1. SrLaAgSe₂S (Cmcm, No. 63), interstitial H (Hᵢ): r²SCAN+rVV10 with HSE06 band edges ZPL (e⁻ capture at q = 0) 1.18 eV, lattice reorganization energy λ (e⁻ capture, initial q = 0) 0.58 eV, average phonon energy ⟨ħω⟩ for electron trapping at a defect of charge 0 37 meV, Huang–Rhys factor S (lower bound, electron capture, q = 0) 15.9, classical electron capture barrier for charge state 0 0.16 eV, emission peak energy for radiative electron capture in charge state 0 0.60 eV